Calculations on BaNiPb3 [I4mm] (same cell size and shape as BaPdPb3) with PBEsol+DMFT yield a maximum long-time d-shell magnetic moment in the paramagnetic phase of 0.059 μB, a max. instantaneous d moment of 0.962 μB and a quasiparticle mass enhancement of 1.153. With PBEsol+DMFT, we obtain for Mn6SiGeC2 [I-42m] (under biaxial strain of +2% in the (001) plane) a maximum long-time d-shell magnetic moment in the paramagnetic phase of 2.171 μB and a max. instantaneous d moment of 2.791 μB. With PBEsol+DMFT, we obtain for Co3In2 [P-3m1] a maximum long-time d-shell magnetic moment in the paramagnetic phase of 1.686 μB and a max. instantaneous d moment of 1.907 μB. Calculations on CaCoPt2Ga4 [R-3m] with PBEsol+DMFT yield a maximum long-time d-shell magnetic moment in the paramagnetic phase of 0.525 μB, a max. instantaneous d moment of 1.448 μB and a quasiparticle mass enhancement of 1.482. With PBEsol+DMFT, we obtain for Ba3RuSb2O6 [P-3m1] a maximum long-time d-shell magnetic moment in the paramagnetic phase of 0.045 μB, a max. instantaneous d moment of 0.986 μB and a quasiparticle mass enhancement of 1.030. Calculations on Fe5Al3 [Im-3m] (+2% (001) biaxial strain, out-of-plane dimension fixed) with PBEsol+DMFT yield a maximum long-time d-shell magnetic moment in the paramagnetic phase of 2.188 μB and a max. instantaneous d moment of 2.522 μB. Calculations on La2YMn4Sn4 [Immm] (under 4 GPa pressure) with PBEsol+DMFT (remark: not the ground state) yield a maximum long-time d-shell magnetic moment in the paramagnetic phase of 3.597 μB and a max. instantaneous d moment of 3.722 μB. Calculations on Cd3Y4Fe2 [P2/m] (same cell size and shape as Mg3Y4Fe2) with PBEsol+DMFT yield a maximum long-time d-shell magnetic moment in the paramagnetic phase of 1.378 μB, a max. instantaneous d moment of 2.137 μB and a quasiparticle mass enhancement of 2.222.